First-principles data

Q: What does r2SCAN+rVV10 give for an isolated Zn atom adsorbed at the B-type ledge of Au(111) (triangular microfacet geometry)?
A: The E(step foot) − E(terrace) is -0.551 eV.

Q: What does GGA-PBEsol give for a single Rh adatom at a B step (with a triangular microfacet) of Pt(111) (remark: functionals disagree on its spin)?
A: The E(step foot) − E(terrace) is -0.932 eV.